First-principles data

Task: estimate the PBEsol+DMFT result for Ba<sub>2</sub>Ag<sub>2</sub>CoO<sub>2</sub>Se<sub>2</sub> (I4/mmm, No. 139).
Answer: largest lasting moment of a d shell in the paramagnet 2.856 μB and largest instantaneous moment of a d shell 2.893 μB

Task: estimate the PBEsol+DMFT result for Pt4VMnHf2 (Cmmm) (keeping the Mo2MnVPt4 lattice).
Answer: largest lasting moment of a d shell in the paramagnet 3.107 μB and largest instantaneous moment of a d shell 3.355 μB

Q: What does PBEsol+DMFT give for Ti<sub>4</sub>C<sub>2</sub>AsSe (P-6m2, No. 187)?
A: The largest lasting moment of a d shell in the paramagnet is 0.092 μB, the largest instantaneous moment of a d shell is 1.558 μB and the mass enhancement of the quasiparticles is 1.113.

Task: estimate the PBEsol+DMFT result for Ag<sub>3</sub>TiAl<sub>4</sub> (P4/mmm, No. 123).
Answer: largest lasting moment of a d shell in the paramagnet 0.214 μB, largest instantaneous moment of a d shell 1.629 μB and mass enhancement of the quasiparticles 1.091

Task: estimate the PBEsol+DMFT result for WRuAl<sub>2</sub> (I4/mmm, No. 139).
Answer: largest lasting moment of a d shell in the paramagnet 0.116 μB, largest instantaneous moment of a d shell 1.511 μB and mass enhancement of the quasiparticles 1.089

Task: estimate the PBEsol+DMFT result for Mo<sub>3</sub>S<sub>4</sub>Se<sub>2</sub> (Cm, No. 8) (cell parameters taken from Hf<sub>3</sub>S<sub>4</sub>Se<sub>2</sub>).
Answer: largest lasting moment of a d shell in the paramagnet 0.736 μB, largest instantaneous moment of a d shell 1.946 μB and mass enhancement of the quasiparticles 1.453

Task: estimate the PBEsol+DMFT result for MnAg<sub>2</sub>AuS<sub>4</sub> (I-42m, No. 121) (+1% (001) biaxial strain).
Answer: largest lasting moment of a d shell in the paramagnet 2.815 μB and largest instantaneous moment of a d shell 3.217 μB

Task: estimate the PBEsol+DMFT result for Sc<sub>6</sub>Co<sub>4</sub>NiPd (I4/mmm, No. 139).
Answer: largest lasting moment of a d shell in the paramagnet 0.342 μB, largest instantaneous moment of a d shell 1.447 μB and mass enhancement of the quasiparticles 1.510